Q: What does r²SCAN give for Li2ThF6 [Fm-3m, cubic]?
A: The ΔEf is -3.69 eV/atom.

Q: What does r²SCAN give for Mo2H3 [P-3m1, trigonal]?
A: The ΔEf is 0.00 eV/atom.

Q: What does r²SCAN+rVV10 give for GeIBr [P3m1]?
A: The ΔEf is -0.42 eV/atom.

Task: estimate the r²SCAN result for marcasite FeS2 [Pnnm].
Answer: ΔEf -0.52 eV/atom
In the lab, it shows a formation enthalpy of -169.5 kJ/mol (marcasite, 298.15 K).

Task: estimate the r²SCAN result for ThHg [P4/mmm, tetragonal].
Answer: ΔEf -0.28 eV/atom

Q: What does r²SCAN give for KC2O3F3 [Cm]?
A: The ΔEf is -1.86 eV/atom.

Task: estimate the r²SCAN+rVV10 result for Tl2Hg3S4 [C2/c, monoclinic].
Answer: ΔEf -0.31 eV/atom

Q: What does r²SCAN give for Pd3In2S2 [R-3m, rhombohedral]?
A: The ΔEf is -0.54 eV/atom.

Q: What does HSE06 give for K2HfF6 [Fm-3m, cubic]?
A: The ΔEf is -3.50 eV/atom.

Task: estimate the GGA-PBEsol result for Sr2InN [Cmcm, orthorhombic].
Answer: ΔEf -0.57 eV/atom

Task: estimate the r²SCAN+rVV10 result for Ba2Hg2Zn [Immm, orthorhombic].
Answer: ΔEf -0.42 eV/atom

Task: estimate the r²SCAN+rVV10 result for ThHO [F-43m, cubic].
Answer: ΔEf -2.25 eV/atom

Task: estimate the r²SCAN+rVV10 result for Li4AgB2 [P-3m1, trigonal].
Answer: ΔEf -0.11 eV/atom

Task: estimate the optB86b-vdW result for LiGeI3 [R-3, rhombohedral].
Answer: ΔEf -0.67 eV/atom

Task: estimate the r²SCAN result for Cu3VO4 [Pmn21].
Answer: ΔEf -1.37 eV/atom

Task: estimate the GGA-PBE result for SrIr2Si2 [I4/mmm, tetragonal].
Answer: ΔEf -0.86 eV/atom